Calculated properties

WNbS<sub>4</sub> (P-3m1, trigonal); GFN1-xTB (tight binding); electronic DOS in a window of about ±0.4 eV centered on the Fermi energy 0.495 states/eV per atom
HfCs<sub>4</sub>GeCl<sub>12</sub> (R-3m, rhombohedral); PBEsol; E<sub>form</sub> -1.80 eV per atom
alpha-alane (AlH<sub>3</sub>); PET-OMAD-S (machine-learned potential) (remark: without LO-TO splitting); highest phonon wavenumber at q = 0 (without LO–TO splitting) 1932 cm-1
BaHfTi2O7 (Imma); PBEsol; conduction-band effective mass 1.02 mₑ
InNaO<sub>2</sub> (R-3m, rhombohedral), uniaxially strained by -1% along [11-20]; PBEsol; conduction-band effective mass 0.27 mₑ
In<sub>4</sub>Ag<sub>3</sub>Au (P3m1, trigonal), uniaxially strained by +2.4% along [0001]; PBEsol; lattice parameter a 3.178 Å; unit cell dimension c 18.55 Å; density ρ 10.03 g/cm³; average nearest-neighbour interatomic distance 2.897 Å; shortest In–neighbor distance in the first coordination shell 2.887 Å; maximum first-shell bond length around indium 3.306 Å
ZrSeTe, free-standing 2D crystal, ΔL/L<sub>0</sub> = +1.6% along the in-plane direction orthogonal to a shortest lattice vector, other dimensions clamped; PBEsol; computed band gap 0.00 eV
VSn2S3Se3 (P3m1), -3.6% uniaxial strain along [1-100], other dimensions held; PBE+D3(BJ); average nearest-neighbour interatomic distance 2.533 Å; shortest S–neighbor distance in the first coordination shell 2.527 Å; maximum first-shell bond length around sulfur 2.564 Å
MoK<sub>2</sub>O<sub>4</sub> (Fd-3m, cubic); PBEsol; density ρ 3.262 g/cm³; average nearest-neighbour interatomic distance 2.042 Å; lattice parameter a 9.899 Å; K-site bond length averaged over the 6 nearest neighbours 2.702 Å; vs lab value: MoK2O4 (monoclinic, C2/m): density = 3.105 g/cm³ (X-ray powder diffraction)
Al<sub>3</sub>Ga<sub>5</sub>N<sub>8</sub> (P3m1, trigonal), uniaxially strained by -1% along [1-100]; PET-MAD-S 1.6 (machine-learned potential); strain energy per atom 1.001 meV atom⁻¹; uniaxial stress σ (positive in tension) -2.993 GPa
Zn<sub>4</sub>S<sub>3</sub>O (Cm, monoclinic), (010) in-plane biaxial strain of +2.4%, no out-of-plane cell relaxation; PBE+D3(BJ); conduction-band effective mass 0.15 mₑ
Ba2TiRuO6 (P4/mmm), -1% biaxial strain in the (001) plane; PBEsol; electronic DOS in a window of about ±0.2 eV centered on the Fermi energy 0.369 states/eV per atom; degree of spin polarisation around E<sub>F</sub> 10.96 %; maximum site-projected spin moment 0.188 μB; strain energy per atom 3.314 meV atom⁻¹; mean in-plane stress (negative in compression) -3.840 GPa